Simulation summary

crystal; symmetry; case; experiment; functional; remark; result
TaNbN; P4/nmm, No. 129; -; -; GGA-PBEsol; -; "mean density of states in a window of roughly ±0.2 eV centred on EF 0.541 states/eV per atom; modulus of rigidity (Hill average) 122.8 GPa; VRH Young's modulus 320.7 GPa; stiffness matrix element C11 465.6 GPa; stiffness matrix element C12 183.7 GPa; stiffness matrix element C13 188.1 GPa"
calcium disilicide (CaSi2); P6/mmm, No. 191; with the lattice vectors of BaSi2; -; GGA-PBEsol; doubtful; average vF 7.484 10⁵ m/s
lead(II) oxide (PbO); Pmn21, No. 31; (010) in-plane biaxial strain of +1.6%, no out-of-plane cell relaxation; -; rev-vdW-DF2; -; "strain energy per atom 1.741 meV atom⁻¹; mean biaxial stress (tension positive) 1.191 GPa"
CdI2-type tin diselenide; -; -; smallest direct gap = 1.62 eV (CdI2 type, single crystal, 300 K, forbidden direct transitions, optical absorption edge); HSE; -; calculated direct band gap 1.389 eV
Ga4Al2P3As3; Cm, No. 8; under uniaxial strain of +3% in the [010] direction; -; GFN1-xTB (tight binding); -; atomic volume 22.9 Å^3/atom
ReMoO6; Cmmm; on the lattice of WMoO6; -; GGA-PBE; doubtful; mean density of states in a window of roughly ±0.4 eV centred on EF 0.226 states/eV per atom
L12 MgAg3; -; biaxially strained by +0.5% in the (001) plane; -; GGA-PBEsol; without LO-TO splitting; highest optical phonon frequency at Γ 227 cm⁻¹
TiAlN2; R3m, No. 160; -; -; PET-MAD-S 1.6 (machine-learned potential); -; bulk modulus B 195 GPa
LiPSe2; P4/mmm, No. 123; -; -; WC; -; atomic volume 18.2 Å^3/atom
Al4Se3S; P3m1; -; -; PBE+D3(BJ); -; enthalpy of formation -0.71 eV atom⁻¹
HfNbO4; P-4m2, No. 115; under uniaxial strain of -2.4% in the [110] direction; -; GGA-PBE; -; "cell parameter a 3.553 angstrom; c lattice constant 5.173 angstrom; D_calc 8.534 g/cm³; mean NN distance 2.042 angstrom; shortest Hf nearest-neighbour distance 2.052 angstrom; distance from Hf to its farthest first-shell neighbor 2.052 angstrom"
W2TeO9; P4/mmm, No. 123; biaxially strained by -2% in the (001) plane; -; r²SCAN; -; atomic volume 13.1 Å^3/atom
CaMg2Bi2; P-3m1, No. 164; -; -; r²SCAN; -; "stiffness matrix element C33 66.01 GPa; stiffness matrix element C44 26.30 GPa; Poisson's ratio from the Hill-averaged bulk and shear moduli 0.222; speed of sound (longitudinal, polycrystalline) 3.591 km s⁻¹; polycrystalline shear wave velocity 2.147 km s⁻¹; Debye temperature from elastic constants 226.9 K"
CdSnSi2O6; C2/c; -; -; r²SCAN; -; enthalpy of formation -2.33 eV atom⁻¹
CoNiAl; P3m1; -; -; GGA-PBE; -; "D_calc 6.728 g/cm³; mean NN distance 2.491 angstrom; cell parameter a 2.634 angstrom; c lattice constant 5.941 angstrom; Ni-site bond length averaged over the 12 nearest neighbours 2.563 angstrom"
orthorhombic tridymite (silica); C2221, No. 20; -; SiO2 (amorphous): electron mass = 0.5 m_e (film, tunnelling effective mass, thermally grown thin oxide, Fowler-Nordheim tunnelling); DFT-LDA; -; me* 0.66 m_0
SnSi3C4; Amm2; -; -; HSE06@PBE; -; calculated bandgap energy 1.68 eV
ordered Cd0.5Hg0.5Te; P-4m2, No. 115; under uniaxial strain of +2% in the [100] direction; -; Stillinger-Weber (force field); -; "strain energy per atom 1.953 meV atom⁻¹; tension-positive uniaxial stress 0.925 GPa"
Zn3PbTe4; P63mc, No. 186; -; -; DFT-LDA; -; calculated direct band gap 1.132 eV
Na2KS3; Amm2; -; -; vdW-DF-cx; -; direction-averaged hole mass mh (harmonic mean) 1.438 m_0
HfZrVN3; Imm2, No. 44; biaxially strained by -2% in the (001) plane; -; GGA-PBE; -; "mean density of states in a window of roughly ±0.2 eV centred on EF 0.414 states/eV per atom; electron spin polarization in an energy window around EF 19.93 %; largest single-site spin moment (m_max) 1.220 μ_B"
Pb2ZrSnO6; Amm2; -2% biaxial strain in the (001) plane; -; MACE-MPA-0 (machine-learned potential); -; "strain energy per atom 6.257 meV atom⁻¹; mean biaxial stress (tension positive) -2.977 GPa"
HfSSe; -; atomically thin sheet, uniaxial ε = +1.6% along the shortest lattice translation; -; GGA-PBE; without LO-TO splitting; highest optical phonon frequency at Γ 303 cm⁻¹
cubic cobalt monogermanide; -; -; -; SevenNet-0 (machine-learned potential); -; lowest ω_opt(Γ) (< 0 if imaginary) 100.9 cm⁻¹